| Crystal | Symmetry | Case | Functional | Density of states within about 0.2 eV of the Fermi level [states/eV per atom] | Energy relative to the unstrained cell [meV/atom] | Mean in-plane stress, positive in tension [GPa] |
|---|---|---|---|---|---|---|
| antiperovskite La3InN | Pm-3m | +3% biaxial strain in the (001) plane | SCAN | 0.453 | 20.00 | 3.884 |